{"formula": "orthorhombic CuSbSe", "sg": "Pnma, no. 62", "xc": "r2SCAN meta-GGA", "elastic tensor component C44 [GPa]": 30.7, "elastic tensor component C55 [GPa]": 35.2, "elastic tensor component C66 [GPa]": 13.6}
{"formula": "tetragonal ScZrTi2Bi2", "sg": "I4mm, no. 107", "xc": "r2SCAN meta-GGA", "d ln M/d ln V": 2.34, "bulk modulus −V(∂P/∂V) [GPa]": 90.7}
{"formula": "orthorhombic KSbClF3", "sg": "Pbca, no. 61", "xc": "HSE06 hybrid DFT", "calculated energy band gap [eV]": 5.8}
{"formula": "tetragonal La4CuZn", "sg": "P4/mmm, no. 123", "xc": "r2SCAN meta-GGA", "incompressibility [GPa]": 36}
{"formula": "orthorhombic TlCaBrCl2", "sg": "Cmcm, no. 63", "xc": "r2SCAN+rVV10", "magnitude of the Cl quadrupole coupling constant [MHz]": 5.27, "highest nuclear quadrupole resonance frequency of chlorine [MHz]": 2.69}
{"formula": "Sc7Ni3", "sg": "P63mc", "xc": "r2SCAN meta-GGA", "magnetic moment per atom [μB/atom]": 0.3}
{"formula": "tetragonal Ca2Pt3AuZn4", "sg": "P-4m2, no. 115", "xc": "r2SCAN meta-GGA", "plasma frequency ω_p [eV]": 4.76, "rms Fermi velocity ⟨v_F²⟩^(1/2) [×10⁵ m/s]": 7.09, "resistivity–mean free path product (ρλ) [×10⁻¹⁶ Ω m²]": 16.3, "ω_p,min [eV]": 4.70, "largest principal value of ω_p [eV]": 4.79, "best-axis ρλ [×10⁻¹⁶ Ω m²]": 15.9}
{"formula": "CH7N7O4", "sg": "P-1", "xc": "r2SCAN+rVV10 shifted to the HSE06 gap", "refractive index at 589 nm nearly normal to the ac plane": 1.45, "refractive index n for 589 nm light polarised at 38° to the c axis": 1.85, "RI at 589 nm (vibration direction 34° from a)": 1.91}
{"formula": "trigonal Sr2Pd9Sn4", "sg": "P-3m1, no. 164", "xc": "r2SCAN meta-GGA", "n(Pd 4d) per atom summed over filled states": 9.4, "centroid of the occupied Pd 4d PDOS (E_F = 0) [eV]": -3.01, "n(Sn 5s) per atom summed over filled states": 1.4, "centroid of the occupied Sn 5s PDOS (E_F = 0) [eV]": -7.92, "n(Sn 5p) per atom summed over filled states": 2.8, "centroid of the occupied Sn 5p PDOS (E_F = 0) [eV]": -3.35}
{"formula": "triclinic FeSn2F6", "sg": "P-1, no. 2", "xc": "r2SCAN+U+rVV10", "incompressibility [GPa]": 30}
{"formula": "tetragonal NaSr2YF8", "sg": "I-4m2, no. 119", "xc": "r2SCAN meta-GGA", "electron effective mass in the ab plane [mₑ]": 0.56, "electron effective mass along c [mₑ]": 0.55}
{"formula": "orthorhombic Au3Ga2Al", "sg": "Pmmn, no. 59", "xc": "r2SCAN meta-GGA", "unscreened intraband plasma energy [eV]": 6.35, "minimum Drude plasma frequency over polarization directions [eV]": 6.16, "first (lowest) plasmon energy [eV]": 11.94, "Q_LSP (−ε′/ε″) at 633 nm": 0.29, "solar energy absorption of an opaque layer [%]": 29, "VLT (10 nm film) [%]": 13}
{"formula": "CaRh3As2", "sg": "C2/m", "xc": "r2SCAN meta-GGA", "nearest-neighbour bond length d(Rh–As) [Å]": 2.36, "nearest-neighbour bond length d(Ca–As) [Å]": 3.02}
{"formula": "monoclinic C8H16N2NiS2", "sg": "C2/c, no. 15", "xc": "r2SCAN+rVV10", "effective mass of holes in the b direction [mₑ]": 8.9, "hole effective mass at 2° from the normal to the ab plane [mₑ]": 26, "effective mass of holes at 2° to the a-axis [mₑ]": 46}
{"formula": "orthorhombic HfFeB4", "sg": "Cmmm, no. 65", "xc": "r2SCAN meta-GGA", "remark": "metallic, and in good metals electrons carry most of the heat", "bulk-to-shear modulus ratio": 1.16, "speed of longitudinal sound waves [km s⁻¹]": 7.53, "transverse acoustic velocity [km s⁻¹]": 4.77, "average elastic wave velocity v_m [km s⁻¹]": 5.24, "characteristic Debye temperature Θ [K]": 762, "minimum lattice thermal conductivity [W m-1 K-1]": 2.3}
{"formula": "orthorhombic AcO(NO3)", "sg": "Pmmn, no. 59", "xc": "HSE06 hybrid DFT", "calculated smallest direct band-gap energy E_g,dir [eV]": 4.05, "calculated E_gap with SO coupling [eV]": 3.99, "calculated direct gap E_g,dir with spin-orbit coupling included [eV]": 4.02}